Computed values

At the LAK on r²SCAN geometries level, an In atom (neighbours O at 2.09, 2.12, 2.15, 2.23 and 2.34 Å; H at 1.86 Å; nearest metal In at 3.19 Å; 1.86 Å from the defect) at interstitial H (charge -1; as H on metal; nearest metals In at 1.9 Å, In at 2.2 Å, In at 2.5 Å, In at 3.4 Å and In at 3.6 Å) in amorphous In-Ga-Zn oxide (In:Ga:Zn = 10:1:1) (remark: such values missed their lab check, which had only other elements; a learned potential made the glass; usually not the lowest form at this charge; includes a lasting rearrangement of the glass) shows a ¹¹⁵In nuclear quadrupole coupling constant (C_Q) of -195 MHz and an EFG asymmetry parameter η of 0.75. At the r2SCAN level, an In atom (bonded to 6 O; 2.49 Å from the defect) at interstitial H (charge -1; as H on metal; nearest metals Ga at 1.6 Å, In at 2.5 Å, In at 2.8 Å, In at 3.1 Å and Ga at 3.2 Å) in amorphous InGaZnO4 (remark: such values missed their lab check, which had only other elements; a learned potential made the glass; usually not the lowest form at this charge) shows a ¹¹⁵In nuclear quadrupole coupling constant (C_Q) of -208 MHz and an EFG asymmetry parameter η of 0.48. At the r2SCAN level, an In atom (bonded to 5 O; to 6 O without the defect; 2.42 Å from the defect) at an O vacancy (charge 0; the missing O was bonded to 1 In, 1 Ga and 1 Zn; nearest metals Ga at 1.4 Å, Zn at 1.6 Å, In at 2.4 Å, Ga at 3.1 Å and In at 3.4 Å) in amorphous indium gallium zinc oxide with an atomic ratio of In:Ga:Zn = 1:3:2 (remark: such values missed their lab check, which had only other elements; a learned potential made the glass) shows a ¹¹⁵In nuclear quadrupole coupling constant (C_Q) of -252 MHz and an EFG asymmetry parameter η of 0.81. At the HSE06 on r²SCAN geometries level, an In atom (with a share of the trapped electrons; neighbours O at 2.14, 2.20, 2.25, 2.26 and 2.27 Å; nearest metal Ga at 2.81 Å; 2.0 Å from the defect) at an O vacancy holding one H (charge -1; as H on metal; the missing O was bonded to 1 In, 2 Ga and 1 Zn; nearest metals Ga at 1.8 Å, In at 2.0 Å, In at 2.2 Å, Zn at 2.5 Å and In at 3.2 Å) in amorphous In-Ga-Zn oxide (In:Ga:Zn = 1:2:1) (remark: such values missed their lab check, which had only other elements; a learned potential made the glass; the structure isn't a minimum in HSE06; metals trap two of the electrons, and in HSE06 such forms are almost never as stable as charge +1; the sign means little, as η is near 1) shows a ¹¹⁵In nuclear quadrupole coupling constant (C_Q) of -111 MHz and an EFG asymmetry parameter η of 1.